* KInF3 (R-3, No. 148): vdW-DF ΔH_f -2.77 eV/atom
* Pb4Hf3TiO12 (Pm, No. 6): r²SCAN ΔH_f -2.71 eV/atom
* V8Pd (I4/mmm, No. 139): WC DOS near E_F (about ±0.4 eV) 1.147 states/eV per atom
* Mg2Cd3S4Se (11-20) (R3m, No. 160), 4.1 Å thick: HSE calculated minimum direct band gap 3.254 eV
* Ca2Au3InGa4 (P-4m2, No. 115), Cd replacing Ga (CdGa) (site 1 of 3), 12.5% Cd substitution: HSE DOS near E_F (about ±0.4 eV) 0.354 states/eV per atom
* Cu4Zn2Sn2CSe7 (Cm, No. 8), middle impurity pair: r2SCAN+D3(BJ) pair association energy (negative favors association) 0.127 eV
* Pd2Au5Hg2 (C2/m, No. 12): DFT-LDA DOS near E_F (about ±0.4 eV) 0.336 states/eV per atom
* HfNb2VC4 (I4/mmm, No. 139): r²SCAN ΔH_f -0.71 eV/atom
* CaRuO3 (Cmcm, No. 63): rVV10 DOS near E_F (about ±0.4 eV) 0.708 states/eV per atom
* CdZn2STe2 (010) (Imm2, No. 44), 12.8 Å thick: HISS+SOC (remark: doubtful: it includes the strain energy of another functional's geometry) γ_surf 0.34 J/m2
* L21 MnCo2Al, Pt replacing Co (PtCo), 1 out of 16: PBEsol+DMFT long-time d-shell moment in the paramagnet (maximum over sites) 3.277 μ_B, largest unscreened (instantaneous) d-shell local moment 3.490 μ_B
* Mg2Pd3Sn3 (P6_3/mcm, No. 193), Cd replacing Mg (CdMg), 1 out of 8: HSE DOS near E_F (about ±0.4 eV) 0.275 states/eV per atom
* Mo2Ru3Ni (Cm): r²SCAN DOS near E_F (about ±0.4 eV) 0.973 states/eV per atom
* CaAg2S2 (P-3m1), Zn substituting for Ag, 1 in 18: optB88-vdW (remark: doubtful: it includes the strain energy of another functional's geometry) ΔE_sub 0.20 eV
* SrLaCu2As2 (P-3m1, No. 164), Sc replacing Sr (ScSr), 1 out of 4: GGA-PBEsol DOS near E_F (about ±0.4 eV) 0.471 states/eV per atom
* Nb2GaN (11-20) (P6_3/mmc, No. 194), 7.8 Å thick: HSE calculated electronic band gap 0.00 eV
* MoAl (Fd-3m), (110) surface, 8.7 Å film: DFT-LDA DOS near E_F (about ±0.2 eV) 0.648 states/eV per atom
* ScTaAu8 (P4/m, No. 83): MACE-MPA-0 (machine-learned potential) Hill-averaged shear modulus G_H 35.53 GPa, VRH Young's modulus 98.72 GPa, frequency of the highest optical mode at Γ in the computed cell 194.3 cm-1, energy of mixing ΔE_mix (reference states: TaAu4 and ScAu4, both in space group I4/m) -3.406 meV/atom, Poisson's ratio ν_H in the Hill approximation 0.389, polycrystalline longitudinal sound velocity 3.417 km/s
* GeS2 (Fdd2, No. 43), Mn replacing Ge (MnGe) (site 1 of 2), 1 out of 12: r2SCAN+rVV10 net spin magnetization integrated over the cell 3 μ_B, maximum local spin moment 2.921 μ_B
* WGe2 (I4/mmm, No. 139), Sb replacing W (SbW), 1 out of 9: HSE ΔE_sub 4.52 eV
* Fr2TaOCl5 (100) (I4mm, No. 107), 7.1 Å thick: GGA-PBEsol EA 3.80 eV
* Ni3CuAl6 (P3m1, No. 156): r²SCAN DOS near E_F (about ±0.4 eV) 0.216 states/eV per atom
* Y8Te (P-62m, No. 189), neutral Te self-interstitial (Te_i), supercell size: 27 atoms: DFT-LDA DOS near E_F (about ±0.4 eV) 1.236 states/eV per atom
* BeZnSn2As4 (I-42m, No. 121): GGA-PBEsol (remark: without LO-TO splitting) top zone-centre optical mode 500 cm-1